{"compound": "ScZrPSe", "space_group": "R3m", "method": "DFT-r2SCAN", "volume [Å3/atom]": 19.7}